First-principles data

- Pt5ScSb (space group P4/mmm): DFT-r2SCAN N(E) within ~0.2 eV of EF 0.155 states/eV per atom, polycrystalline shear modulus in the Voigt-Reuss-Hill approximation 74.73 GPa, isotropic Young's modulus in the Voigt–Reuss–Hill (VRH) scheme 198.6 GPa, elastic stiffness c11 271.5 GPa, elastic stiffness c12 148.8 GPa, elastic stiffness c13 158.3 GPa
- ZnMgSc6O2 (space group Fm-3m), +1.6% (110) biaxial strain, out-of-plane dimension fixed: HSEsol N(E) within ~0.2 eV of EF 0.410 states/eV per atom, energy relative to the unstrained structure 6.869 meV per atom, ⟨σ∥⟩ (tension positive) 3.930 GPa
- TiZnAl (space group P63/mmc), +2% uniaxial strain along [1-100]: BLYP (remark: doubtful) N(E) within ~0.2 eV of EF 0.523 states/eV per atom
- Fe5Cr3 (space group Cmmm), biaxially strained by +2% in the (001) plane: DFT-r2SCAN (remark: doubtful) N(E) within ~0.2 eV of EF 1.025 states/eV per atom, spin polarization P close to the Fermi level -38.02 %, largest on-site spin moment 2.486 μ_B
- Y3Mg2 (space group P4/mmm), under 6 GPa: HSE12s N(E) within ~0.2 eV of EF 0.933 states/eV per atom
- ReKF6 (space group Fm-3m), under uniaxial strain of +3% in the [110] direction: WC (remark: doubtful: the average over energy may be far from the value at the Fermi level itself, and can even change the other way) N(E) within ~0.2 eV of EF 1.031 states/eV per atom
- Co2CuAl3 (space group P3m1): DFT-PBEsol N(E) within ~0.2 eV of EF 0.691 states/eV per atom, spin polarization P close to the Fermi level -46.21 %, largest on-site spin moment 1.704 μ_B, magnetocrystalline anisotropy energy (MAE, easy axis positive) 0.039 meV per atom, uniaxial magnetocrystalline anisotropy constant Ku (positive for easy axis) 0.474 MJ/m³, local orbital moment on the most magnetic species 0.086 μ_B
- Pt2VS3Se3 (space group Cm), constrained to the SnPt2S3Se3 lattice: DFT (LDA) N(E) within ~0.2 eV of EF 0.563 states/eV per atom, spin polarization P close to the Fermi level 75.86 %, largest on-site spin moment 1.433 μ_B
- MgIr2Sn2 (space group Pmmn): MS1 N(E) within ~0.2 eV of EF 0.403 states/eV per atom
- RuSc6Se2 (space group P-62m): DFT-PBEsol N(E) within ~0.2 eV of EF 0.982 states/eV per atom
- SnPd2Sc2 (space group P4/mbm): MS-PBEl N(E) within ~0.2 eV of EF 0.565 states/eV per atom
- MgCoHf2 (space group F-43m): BEEF-vdW N(E) within ~0.2 eV of EF 0.935 states/eV per atom, ⟨vF⟩ 1.741 10⁵ m/s, spin polarization P close to the Fermi level 48.55 %, elastic stiffness c11 80.84 GPa, elastic stiffness c12 98.73 GPa, elastic stiffness c44 0.12 GPa
- MnFe (space group P-6m2), P-6m2 order with 64% unlike pairs: EV93 N(E) within ~0.2 eV of EF 0.621 states/eV per atom, spin polarization P close to the Fermi level -23.70 %, largest on-site spin moment 3.540 μ_B
- Pd3Pt2 (space group I4/mmm): OFR2 N(E) within ~0.2 eV of EF 1.942 states/eV per atom
- Ga3ZnFe4 (space group R-3m), under uniaxial strain of -2.4% in the [1-100] direction: DFT-HSE06 N(E) within ~0.2 eV of EF 0.243 states/eV per atom, spin polarization P close to the Fermi level -24.41 %, largest on-site spin moment 2.670 μ_B
- PrRbSe2 (space group R-3m), under 2 GPa: mBEEF (remark: doubtful) N(E) within ~0.2 eV of EF 0.767 states/eV per atom
- HfZrTaS6, sheet: DFT-r2SCAN N(E) within ~0.2 eV of EF 0.333 states/eV per atom
- Pd2AuCuSn4 (space group P-3m1), on the lattice of Co2AuCuSn4: AM05 N(E) within ~0.2 eV of EF 0.332 states/eV per atom
- FeLaSi2 (space group Cmcm): HLE17 N(E) within ~0.2 eV of EF 0.543 states/eV per atom
- 4H-Ag (space group P63/mmc), -2% uniaxial strain along [11-20]: DFT-PBEsol N(E) within ~0.2 eV of EF 0.269 states/eV per atom, ⟨vF⟩ 13.72 10⁵ m/s, energy relative to the unstrained structure 2.633 meV per atom, uniaxial tensile stress (negative in compression) -2.839 GPa
- NiIrCu6 (space group P4/mmm), +2% biaxial strain in the (001) plane, other dimensions held: DFT-PBEsol N(E) within ~0.2 eV of EF 0.754 states/eV per atom, energy relative to the unstrained structure 10.46 meV per atom, ⟨σ∥⟩ (tension positive) 7.288 GPa
- In2Al2As3Sb (space group R3m), on the lattice of In2Al2P3Sb: DFT (LDA) N(E) within ~0.2 eV of EF 0.042 states/eV per atom
- Rh5Nb (space group Cmmm), biaxially strained by -1.6% in the (010) plane: DFT-r2SCAN N(E) within ~0.2 eV of EF 0.770 states/eV per atom, energy relative to the unstrained structure 10.73 meV per atom, ⟨σ∥⟩ (tension positive) -7.365 GPa
- IrZnCl6 (space group R-3): DFT-r2SCAN N(E) within ~0.2 eV of EF 0.674 states/eV per atom
- Sn2NbSe2S4 (space group C2/m): r2SCAN+D3(BJ) N(E) within ~0.2 eV of EF 0.230 states/eV per atom
- AlCuAgPt (space group Pmmm), biaxially strained by -1.6% in the (001) plane: SCAN N(E) within ~0.2 eV of EF 0.327 states/eV per atom, ⟨vF⟩ 7.978 10⁵ m/s
- Zr6C2N (space group P-31m): DFT-HSE06 N(E) within ~0.2 eV of EF 0.674 states/eV per atom
- Ni3PtV2 (space group P4/mmm): DFT (LDA) N(E) within ~0.2 eV of EF 1.214 states/eV per atom
- Cd6ZnBa (space group P4/mmm): HISS+SOC N(E) within ~0.2 eV of EF 0.418 states/eV per atom
- TaRh (space group P21/m): optB88-vdW N(E) within ~0.2 eV of EF 0.678 states/eV per atom, ⟨vF⟩ 4.659 10⁵ m/s
- PtCo3Fe (space group P2_1/m), biaxially strained by -1.5% in the (001) plane: HISS (remark: doubtful: the cells may be in different spin or electronic states, so their differences needn't come from the stated change) N(E) within ~0.2 eV of EF 0.227 states/eV per atom, spin polarization P close to the Fermi level -24.50 %, largest on-site spin moment 3.387 μ_B
- IrAgCu2Al4 (space group P3m1): DFT-HSE06 N(E) within ~0.2 eV of EF 0.181 states/eV per atom